Computed values

1. PbCl2, sheet: PBE0@PBE calculated energy band gap 4.73 eV